Computed values

formula & space group & case & functional & remark & result & experimental value \\
\hline
NbOS & - & sheet, two layers, turned 180°, O over a hollow & PBE+D3(BJ) & - & density of states within about 0.2 eV of the Fermi level 1.197 states/eV per atom; binding energy of the two layers 0.455 J/m² & - \\
rocksalt CdTe & Fm-3m, No. 225 & - & PW91 & doubtful & density of states within about 0.4 eV of the Fermi level 0.357 states/eV per atom & - \\
AlInPBr & Pm, No. 6 & superlattice, 4/4 stacking & PBE+D3 & doubtful: it includes the strain energy of another functional's geometry & energy of formation -0.33 eV per atom & - \\
cubic perovskite MgAgF3 & Pm-3m & - & DFT-LDA & - & mean electron mass 0.43 electron masses & - \\
PtIrCo & P3m1, No. 156 & - & PW91 & not the ground state & net moment 0.60 μB per atom & - \\
AlSb & - & - & GGA-PBE & - & energy of formation -0.18 eV per atom & formation enthalpy -50.2 kJ/mol \\
FePt2Ni & Pmmm & - & DFT-LDA & - & calculated band gap 0.00 eV & - \\
Ge2SbBiSe5 & - & 2D form, 180°-twisted bilayer, Se-on-Sb stacking & RPBE & doubtful & electron affinity 4.30 eV & - \\
WSeS & P-6m2, No. 187 & superlattice, 2/2 stacking & GGA-PBEsol & doubtful & mean electron mass 0.43 electron masses & - \\
WS2 & - & 2D form, parallel bilayer, S-on-W stacking & PBE+D3(BJ) & doubtful & electron affinity 3.88 eV & - \\
B2TaNbO8 & Pmma, No. 51 & superlattice, 2/2 stacking & SevenNet-0 (machine-learned potential) & - & bulk modulus 247 GPa & - \\
BN & - & 2D form & PBE+D2 & - & energy of formation -1.20 eV per atom & - \\
Mo2Co3Pt3 & P-4m2, No. 115 & - & r²SCAN & - & net moment 0.71 μB per atom & - \\
BaSrMoWO6 & P4mm, No. 99 & superlattice, 1/1 stacking & PW91 & - & density of states within about 0.4 eV of the Fermi level 0.355 states/eV per atom & - \\
InSe & - & sheet & LDA (VWN) & - & calculated smallest direct gap 1.597 eV & - \\
AlGaN2 & P-3m1 & 4 + 4 superlattice & HSE06@PBE & - & calculated band gap 2.78 eV & - \\
HfZrS2Se2 & Pm, No. 6 & - & GGA-PBE & - & calculated band gap 0.39 eV & - \\
In2AlGaSb4 & R3m, No. 160 & superlattice, 1/1 stacking & DFT-LDA & doubtful: it includes the strain energy of another functional's geometry & energy of formation -0.06 eV per atom & - \\
SnS2 & - & 2D form, parallel bilayer, S-on-Sn stacking & HSE06+D3(BJ) & - & ionization potential 7.32 eV & - \\
V4C2AsP & P-6m2, No. 187 & superlattice, 1/1 stacking & r²SCAN & - & density of states within about 0.4 eV of the Fermi level 0.486 states/eV per atom & - \\
Sn2Ge2SSeTe2 & Pm & 4 + 4 superlattice & GLLB-SC & - & mean electron mass 0.26 electron masses & - \\
VTe2 & - & 2D form, untwisted bilayer, Te facing a hollow of the other layer & DFT-LDA & - & largest spin moment on one atom 0.599 μB; binding energy of the two layers 0.315 J/m² & - \\
WTe2 & - & 2D form, parallel bilayer, Te-on-W stacking & GGA-PBE & doubtful & electron affinity 3.62 eV & - \\
ordered PdSi0.5Ge0.5 & Pmc2_1, No. 26 & superlattice, 1/1 stacking & r²SCAN & - & volume 15.5 Å³ per atom & - \\
PbSnSTe & R3m, No. 160 & - & GGA-PBEsol & - & energy of formation -0.40 eV per atom & - \\
BaSrPt2AsP & P3m1, No. 156 & superlattice, 1/1 stacking & GGA-PBE & - & density of states within about 0.4 eV of the Fermi level 0.510 states/eV per atom & - \\
Pb2Cd2Se2TeS & Pc, No. 7 & superlattice, 2/2 stacking & PET-OMAD-S (machine-learned potential) & - & shear modulus (Hill average) 9.98 GPa; Young's modulus (Hill average) 27.86 GPa; Poisson's ratio (Hill average) 0.396; longitudinal speed of sound in a polycrystal 2.750 km/s; transverse speed of sound in a polycrystal 1.141 km/s; elastic Debye temperature 129.9 K & - \\
rocksalt AgCl & Fm-3m, No. 225 & - & GGA-PBEsol & - & hole mass (harmonic mean over directions) 0.630 m_e & - \\
YInAlN3 & P3m1, No. 156 & - & GGA-PBEsol & - & mean electron mass 0.43 electron masses & - \\
HfNbCN & R3m, No. 160 & superlattice, 2/2 stacking & r²SCAN & - & density of states within about 0.4 eV of the Fermi level 0.305 states/eV per atom & - \\
CdHg2Zn3S6 & Cm, No. 8 & - & r²SCAN & - & volume 22.6 Å³ per atom & - \\
GaAlAsSb & R3m, No. 160 & - & HSE06@PBE & - & calculated band gap 1.04 eV & - \\